1. YPdSn intermetallic in Pnma: r²SCAN mean interband ε2 from 800 to 2500 nm 18
2. MgPd₁₂Ga₃ intermetallic in P4/mmm: r²SCAN mean interband ε2 from 800 to 2500 nm 38
3. Ba₂Pt₆GeSi in C2/m: r²SCAN mean interband ε2 from 800 to 2500 nm 29
4. TiTa₃Cr₈ intermetallic in R3m: r²SCAN mean interband ε2 from 800 to 2500 nm 29
5. lanthanum ruthenium phosphide LaRu₂P₂ in I4/mmm: r²SCAN mean interband ε2 from 800 to 2500 nm 14
6. lanthanum titanium germanide LaTiGe in I4/mmm: r²SCAN mean interband ε2 from 800 to 2500 nm 21
7. lanthanum scandium cobalt boride LaScCo₄B₄ in P4/mmm: r²SCAN mean interband ε2 from 800 to 2500 nm 40
8. MgZrZn₁₁ intermetallic in C2/m: r²SCAN mean interband ε2 from 800 to 2500 nm 39